Calculated properties

Task: estimate the HSE06 result for Pb incorporated on the Al sublattice in Y2Cu3Zn4Al (P-4m2) (1 of 4 replaced).
Answer: ΔE_sub 0.60 eV

Q: What does HSE06 give for the (100) facet of K2CdGeSe4 (I-4) (3.8 Å slab)?
A: The calculated energy gap is 2.43 eV.

Q: What does CAM-B3LYP give for Sb incorporated on the As sublattice (site 1 of 3) in Al7P4As3 (Cm) (1 of 6 replaced)?
A: The calculated largest Eg near the Fermi energy is 4.671 eV and the calculated ε(lowest unoccupied) − ε(highest occupied) is 4.671 eV.

Q: What does HSE06 give for Tl substituting for Pb (3-fold site) in Pb3O4 (P42/mbc) (1 in 12)?
A: The a is 8.941 angstrom, the c is 6.631 angstrom, the average of the 3 shortest interatomic distances from the doping site is 2.231 angstrom and the lattice volume change on a per-atom basis is 0.222 %.

Q: What does r2SCAN give for S substituting for C (site 2 of 2) in Ti3MoC3 (Cmcm) (1 in 12)?
A: The a is 8.736 angstrom, the length of lattice vector b is 8.544 angstrom, the c is 4.371 angstrom, the average of the 6 shortest interatomic distances from the doping site is 2.308 angstrom and the lattice volume change on a per-atom basis is 3.551 %.

Q: What does r2SCAN give for the (10-10) facet of Sc3Rh4Cu (R-3m) (6.4 Å slab)?
A: The surface energy is 2.03 J m⁻².

Q: What does HSE06 give for the (11-20) facet of LaAg8Te6 (R-3) (7.6 Å slab)?
A: The mean density of states in a window of roughly ±0.2 eV centred on EF is 0.290 states/eV per atom.

Q: What does r2SCAN give for TaRuCoGa (F-43m)?
A: The net spin moment is 0.25 μB/atom.

Q: What does LDA give for a neutral C vacancy in Hf2ZnC (R-3m) (28-atom cell)?
A: The mean density of states in a window of roughly ±0.4 eV centred on EF is 0.473 states/eV per atom.

Task: estimate the r2SCAN+rVV10 result for Ni2AgCu5 (Pmm2).
Answer: mean density of states in a window of roughly ±0.2 eV centred on EF 0.493 states/eV per atom

Task: estimate the HISS result for a neutral Al-site vacancy (site 7 of 7) in Al7As2Sb5 (Cm) (42-atom host supercell) (remark: doubtful).
Answer: total spin magnetic moment of the cell 0.500 μB and maximum spin magnetic moment on a single atom 0.211 μB

Q: What does r2SCAN+rVV10 give for the (10-10) facet of Sr2CdO3 (P-3m1) (12.3 Å slab)?
A: The surface energy is 1.57 J m⁻².

Q: What does LDA+U give for PrZnSbO (P4/nmm)?
A: The maximum spin magnetic moment on a single atom is 1.925 μB.

Q: What does HSE06 give for the (110) facet of ScZrP2 (P4/mmm) (10.5 Å slab)?
A: The mean density of states in a window of roughly ±0.2 eV centred on EF is 0.220 states/eV per atom.

Task: estimate the HSE06 result for Si incorporated on the As sublattice (5-fold site) in La2Pd4As3Te (C222) (1 of 9 replaced).
Answer: mean density of states in a window of roughly ±0.4 eV centred on EF 0.324 states/eV per atom

Q: What does HSE06 give for Rb6Na2Au4BiSb3 (Cm)?
A: The excess enthalpy over a mechanical mixture of Pm Rb3NaAu2Sb2 and Pm Rb3NaAu2Bi2 is 1.622 meV per atom.

Q: What does PBEsol give for the (10-10) facet of MnFeAs (P-62m) (10.7 Å slab)?
A: The mean density of states in a window of roughly ±0.2 eV centred on EF is 0.532 states/eV per atom, the spin polarisation in the vicinity of the Fermi level is -32.40 % and the maximum spin magnetic moment on a single atom is 3.324 μB.

Q: What does AM05 give for a neutral Ba self-interstitial in Ba3Cr2S6 (R-3c) (44-atom host supercell, chemical potentials taken from the elemental phases) (remark: not the ground state; doubtful: it includes the strain energy of another functional's geometry)?
A: The formation enthalpy is -0.06 eV.

Q: What does PBEsol give for a neutral Pt-site vacancy in a sheet of AcPtI (24-atom host supercell)?
A: The IP is 4.30 eV.

Q: What does r2SCAN give for Pt3Ni5 (Cmmm)?
A: The mean density of states in a window of roughly ±0.4 eV centred on EF is 1.100 states/eV per atom, the spin polarisation in the vicinity of the Fermi level is -66.66 % and the maximum spin magnetic moment on a single atom is 0.931 μB.

Task: estimate the r2SCAN result for In incorporated on the Hg sublattice in Cs2HgF5 (P4/mmm) (1 of 4 replaced).
Answer: mean density of states in a window of roughly ±0.4 eV centred on EF 0.311 states/eV per atom

Q: What does rVV10 give for SrNi2Ge2 (I4/mmm) (remark: doubtful: it includes the strain energy of another functional's geometry)?
A: The ΔEf is -0.47 eV atom⁻¹.

Task: estimate the r2SCAN result for Pt substituting for Pd in MnP-type PdSi (Pnma) (1 in 16).
Answer: a 5.598 angstrom, length of lattice vector b 3.444 angstrom, c 6.134 angstrom, average of the 10 shortest interatomic distances from the doping site 2.672 angstrom and lattice volume change on a per-atom basis 0.148 %

Q: What does LDA give for Hg incorporated on the Al sublattice (5-fold site) in andalusite (Al2SiO5) (1 of 8 replaced) (remark: doubtful: it includes the strain energy of another functional's geometry)?
A: The ΔE_sub is 9.90 eV.

Task: estimate the LDA result for a neutral interstitial O atom in SrRu2GeP (I4mm) (25-atom host supercell, chemical potentials taken from the elemental phases) (remark: doubtful: it includes the strain energy of another functional's geometry).
Answer: formation enthalpy -3.33 eV

Q: What does r2SCAN give for Sb incorporated on the Ir sublattice in Cs2IrClBr5 (I4mm) (1 of 4 replaced)?
A: The a is 7.538 angstrom, the c is 10.89 angstrom, the average of the 6 shortest interatomic distances from the doping site is 2.568 angstrom and the lattice volume change on a per-atom basis is 1.504 %.

Task: estimate the HSE06 result for the (100) facet of Fr5Br4I (Immm) (5.2 Å slab).
Answer: calculated min. direct gap 4.377 eV

Task: estimate the r2SCAN result for the (110) surface of Ca3Pd2As4 (C2/m) (8.1 Å film).
Answer: surface energy 0.78 J m⁻²

Q: What does r2SCAN give for the (110) facet of RhNi3Si2 (Pmc21) (9.6 Å slab)?
A: The surface energy is 2.56 J m⁻².

Q: What does rVV10 give for In15Ga9Te12As2Se10 (Cm) (near pair) (remark: doubtful: the reference from which the result counts may be unsound)?
A: The binding energy Eb of the defect pair (negative for attraction) is -0.063 eV.

Task: estimate the r2SCAN+rVV10 result for Ru2OsP12 (P1) (remark: doubtful).
Answer: harmonic mean of the directional hole effective masses 0.583 m0

Task: estimate the r2SCAN+SOC result for a neutral Ta-site vacancy (site 2 of 3) in ZrTa5Mo6 (C2/m) (24-atom host supercell, chemical potentials taken from the elemental phases) (remark: doubtful: it includes the strain energy of another functional's geometry).
Answer: formation enthalpy 4.65 eV